Computed values

ordered Sc2Mg0.25Zn0.75Ga (space group Pm-3m) | PET-OMat-S (machine-learned potential) | mean atomic volume: 19.2 Å³ per atom
pilsenite (Bi4Te3), Mg_Bi (3-fold site), 1 in 16 | r2SCAN meta-GGA | energy of substitution: 0.63 eV
CrMn2Pt (space group P4/mmm), Cu_Mn, 12.5% Cu | r2SCAN meta-GGA (remark: doubtful) | density of states within about 0.4 eV of the Fermi energy: 0.352 states/eV per atom | spin polarization near the Fermi level: -42.40 % | net magnetic moment of the simulation cell (spin only): 12.04 μB | maximum atom-resolved spin moment: 3.820 μB
Mg2La8In (space group C2/m) | PET-OMat-S (machine-learned potential) | ΔEf: -0.12 eV atom⁻¹
Rb2CuAuCl2Br4 (space group I4/mmm), Te_Br, 1 in 12 | HSE06 hybrid DFT | energy of substitution: 1.67 eV
Cu2AgTaSSe3 (space group Cm) | r2SCAN meta-GGA | harmonic average of the effective mass of holes over crystal directions: 0.711 m_e | G_VRH: 18.32 GPa | VRH Young's modulus: 46.27 GPa | mixing energy relative to Ag3TaSSe3 and Cu3TaSSe3 in the R3m structure: -7.832 meV per atom | Poisson's ratio (Hill): 0.263 | polycrystalline longitudinal elastic wave velocity vl: 3.129 km s⁻¹
Sc6Ru4CuAu (space group I4/mmm) | DFT-LDA | density of states within about 0.4 eV of the Fermi energy: 0.512 states/eV per atom
Si8CGe7 (space group Cm), B_Si (site 6 of 6), 1 in 24 | r2SCAN meta-GGA | a: 12.52 Å | lattice constant b: 7.551 Å | c: 9.039 Å | avg. dopant–NN distance: 1.772 Å | relative variation of the volume per atom: -1.694 %
LiSb3O4Cl2 (space group Amm2), (110) slab, 7.5 Å film | HSE06 hybrid DFT | calculated energy gap: 3.73 eV
PdSeO3, neutral V_Se in a sheet, 40-atom cell | r2SCAN meta-GGA | net magnetic moment of the simulation cell (spin only): 2 μB | maximum atom-resolved spin moment: 0.494 μB
InP, (110) slab, 18.7 Å film | PET-OMat-S+D3(BJ) (machine-learned potential) | γ_surf: 0.81 J/m² [expt.: surface energy 0.86 J/m² ((110) face, fracture surface energy)]
Ga2Al6N4SbAs3 (space group Cm) | DFT (PBEsol) | average distance from Sb to its 5 nearest neighbors: 2.727 Å | average distance from As to its 5 nearest neighbors: 2.621 Å
Ti3Ru (space group P4/mmm), (110) slab, 6.4 Å film | DFT (PBEsol) | density of states within about 0.2 eV of the Fermi energy: 1.117 states/eV per atom
Ti8C4O3 (space group C2/m), neutral C_i, 30-atom cell | HISS | density of states within about 0.4 eV of the Fermi energy: 0.260 states/eV per atom
B2 PdAl (space group Pm-3m), Zr_Pd, 1 in 16 | r2SCAN+SOC | density of states within about 0.4 eV of the Fermi energy: 0.399 states/eV per atom
MnCoPtZn (space group F-43m) | r2SCAN meta-GGA | density of states within about 0.4 eV of the Fermi energy: 0.634 states/eV per atom | spin polarization near the Fermi level: -35.28 % | maximum atom-resolved spin moment: 3.647 μB
BC8 Si, (110) slab, 9.3 Å film, hydrogen-capped | r2SCAN meta-GGA | E_vac − E_CBM: 4.04 eV
TiNbMo6 (space group P4/mmm), W_Mo (site 2 of 3), 1 in 24 | SevenNet-l3i5 (machine-learned potential) | energy of substitution: -0.11 eV
AuZn (space group P213), (001) slab, 7.5 Å film | r2SCAN meta-GGA | workfunction: 4.70 eV
Fe13Ge3 (space group Pm-3m), As_Ge, 1 in 6 | r2SCAN meta-GGA | energy of substitution: 0.24 eV
La2Ni (space group C2/m), (110) slab, 14.0 Å film | DFT (PBEsol) (remark: doubtful: the cells may differ in a second way, such as a distortion that only some of them made, so their differences needn't come from the stated change) | workfunction: 2.80 eV
La5YIn6 (space group Immm) | r2SCAN meta-GGA | ΔEf: -0.64 eV atom⁻¹
Zr3Ti3GaSb2 (space group P-62m), Bi_Sb, 1 in 6 | PET-OMAD-S (machine-learned potential) | energy of substitution: 0.92 eV
Ti2VIr (space group Fm-3m) | PBEsol+DMFT | largest paramagnetic-state d-shell local moment at long times: 1.283 μB | instantaneous d-shell moment (maximum over sites): 2.236 μB | mass enhancement m*/m: 2.015
KP2BiS6 (space group P21), neutral V_Bi, 40-atom cell | HSE06 hybrid DFT | average outward displacement of the defect's nearest neighbors: 0.082 Å | greatest distance moved by any host atom: 1.115 Å
TaNbSn (space group I4mm), neutral V_Ta, 27-atom cell, from the pure elements | r2SCAN+SOC | energy of formation: 1.88 eV
AgBC4PN3 (space group R3m) | MVS (remark: doubtful) | CBM effective mass: 3.51 m_e
Ir3Ni7 (space group C2/m), (100) slab, 12.6 Å film | r2SCAN meta-GGA | density of states within about 0.2 eV of the Fermi energy: 1.630 states/eV per atom
Lu5Sn3O (space group Fmmm), neutral O vacancy, 36-atom cell, from the pure elements | SevenNet-l3i5 (machine-learned potential) | energy of formation: 6.27 eV
Y3Zn2Al3 (space group Cmcm), (010) slab, 10.5 Å film | r2SCAN meta-GGA | workfunction: 3.27 eV
ordered Mg0.75Zn0.25S0.75Te0.25 (space group Pm) | DFT (PBEsol) | ρ: 3.143 g/cc | mean nearest-neighbour (NN) spacing: 2.423 Å | a: 6.566 Å | lattice constant b: 4.121 Å | c: 7.069 Å | cell angle beta (conventional cell): 90.61 °
α-Sn (space group Fd-3m), Cu substituting for Sn, 1 in 32 | DFT-LDA (remark: doubtful) | energy of substitution: 1.50 eV